DFT results

Compound, Symmetry, Method, Heat of formation [eV per atom]
TaON, I41md, r2SCAN+rVV10, -2.14
CsBC7, P-6m2, r2SCAN, -0.14